monoclinic hafnium oxide [P2_1/c, #14], silicon at the hafnium position next to a missing oxygen atom, O sublattice position coordinated by 3 Hf atoms, mean separation 2.08 Å, total spin magnetization 0 μB (charge state 0), 1 μB (charge state -1) / DFT-HSE06 (remark: one vibration describes it poorly; from an extrapolated curve; such barriers missed their lab check, and real ones can be far lower) / classical electron capture barrier at charge 0 from the configuration coordinate diagram: 0.06 eV / Marcus-theory energy barrier to electron capture, initial charge 0: 0.01 eV